r²SCAN+rVV10 gives PdGaO2 [R-3m] a density of states within about 0.2 eV of the Fermi energy of 0.110 states/eV per atom, a directionally averaged bare plasma frequency of 3.941 eV, an in-plane Drude plasma frequency of 4.767 eV, a c-axis Drude plasma frequency of 1.069 eV, a (ρλ)_avg over directions of 24.38 10⁻¹⁶ Ω m² and a ρλ figure of merit for basal-plane transport of 16.66 10⁻¹⁶ Ω m².
r²SCAN gives Ba3La4Se9 [R3] a density of 4.812 g/cm3, a mean nearest-neighbor separation of 3.026 Å, an a-axis lattice constant of 7.756 Å, a lattice parameter c of 33.35 Å and an avg. 1NN shell distance (Se site) of 3.139 Å.
SCAN0 gives Ga2NP [Pmm2] a calculated band-gap energy of 1.0 eV.
PBEsol predicts that Cu3K3P2 [R-3m] (2 GPa) has a lowest zone-centre optic mode frequency (negative when imaginary) of 94.77 1/cm.
PET-MAD-S 1.6 (machine-learned potential) gives Hg4CaS3Te2 [R3m] an E_form of -0.4 eV atom⁻¹.
r²SCAN predicts that ZrHf3O [Pm-3m] has an E_form of -1.1 eV atom⁻¹.
SevenNet-0 (machine-learned potential) predicts that Ta2SrBa3O9 [P63/m] has an E_form of -3.0 eV atom⁻¹.
LDA gives InCoPtSc [F-43m] a density of states within about 0.2 eV of the Fermi energy of 0.592 states/eV per atom, a mean magnitude of the group velocity on the Fermi surface of 3.910 10⁵ m/s, a spin polarisation near the Fermi level of -12.30 % and a maximum local spin moment of 0.838 Bohr magnetons.
r²SCAN gives Zn2V6C [I4/mmm] a density of states within about 0.2 eV of the Fermi energy of 0.597 states/eV per atom, a VRH shear modulus G of 84.26 GPa, a Hill Young's modulus EH of 220.7 GPa, a Poisson's ratio (Hill) of 0.310, a vL (polycrystal) of 6.832 km s⁻¹ and an aggregate shear-wave velocity VS of 3.587 km s⁻¹.
HSE06 predicts that Pb5Si3 [Pm] has an average volume per atom of 32 A^3/atom.
r²SCAN+D3(BJ) gives PtCl3I [C2/m] (+2.4% equibiaxial strain in (001)) an elastic strain energy of 3.326 meV/atom and a mean biaxial stress (tension positive) of 0.888 GPa.
optB88-vdW gives AlRhRuTa [I-4m2] (remark: doubtful: it includes the strain energy of another functional's geometry) an E_form of -0.7 eV atom⁻¹.
r²SCAN+D3(BJ) gives AlBrI2 [Cm] an average volume per atom of 38 A^3/atom.
HSE06 predicts that RbAuICl [Cm] (on the lattice of KAuICl) has a calculated min. direct gap of 4.615 eV.
r²SCAN+D3(BJ) gives CaSrI3Br [C2/m] an E_form of -2.2 eV atom⁻¹.
MACE-MPA-0 (machine-learned potential) predicts that Hf2Ti3Mn [R-3m] has an elastic stiffness c44 of 43.02 GPa, a Poisson's ratio (Hill) of 0.345, a vL (polycrystal) of 4.845 km s⁻¹, an aggregate shear-wave velocity VS of 2.355 km s⁻¹ and a θD from the mean sound velocity of 304.5 K.
r²SCAN predicts that ordered Mg0.5Zn0.5S [P3m1] (uniaxial strain ∥ [1-100]: +3%) has a lowest zone-centre optic mode frequency (negative when imaginary) of 79.42 1/cm, a mean phonon thermal conductivity κph at a temperature of 300 K of 15.54 W/mK, an in-plane (⊥ c) lattice thermal conductivity at room temperature of 16.72 W/mK, a lattice thermal conductivity in the c direction at room temperature of 13.19 W/mK and an orientation-averaged phonon thermal conductivity at room temperature for isotopically pure material of 16.20 W/mK.
AM05 gives InNaCs2I4 [P2/m] an average volume per atom of 48 A^3/atom.
HSE12s gives Ni5Au [P4/mmm] (remark: doubtful: the cell isn't fully relaxed) an average volume per atom of 13 A^3/atom.
r²SCAN predicts that InZr2N [R3m] has an average volume per atom of 17 A^3/atom.
PBEsol predicts that Au2Te2S [C2/m] has an average volume per atom of 26 A^3/atom.
r²SCAN predicts that YSc2In3S6 [C2/m] has a frequency of the highest optical mode at Γ in the computed cell of 290.2 1/cm.
r²SCAN predicts that Al2CdGeN4 [I-42m] (remark: without LO-TO splitting) has an ω_max(Γ) of 737 1/cm.
r²SCAN+SOC predicts that Ti4RuPd [P4/mmm] has a density of states within about 0.2 eV of the Fermi energy of 0.660 states/eV per atom.
r²SCAN predicts that B2NP [P3m1] has a hole eff. mass (directional harmonic avg.) of 0.313 m_e.
LDA predicts that WZnRa2O6 [Fm-3m] has an average electron effective mass of 1.32 m_e.
GAM predicts that PbPt10Ge [P-1] has a density of states within about 0.4 eV of the Fermi energy of 0.786 states/eV per atom.
PBEsol gives RbGaGeCl6 [P312] (remark: doubtful) a hole eff. mass (directional harmonic avg.) of 7.024 m_e.
r²SCAN predicts that SnMgLi2Se4 [I-4] (remark: without LO-TO splitting) has an ω_max(Γ) of 340 1/cm.
r²SCAN predicts that Mo2HfSi2C5 [P3m1] (remark: without LO-TO splitting) has an ω_max(Γ) of 789 1/cm.
HSE06 predicts that Gd3MgO [Pm-3m] (remark: not the ground state) has an average volume per atom of 24 A^3/atom.
PBEsol predicts that TiPbF6 [Fm-3m] has an average ε∞ of 2.522, a directionally averaged long-wavelength refractive index of 1.588, a birefringence (ne − no) of 0.000 and a lowest zone-centre optic mode frequency (negative when imaginary) of -31.89 1/cm.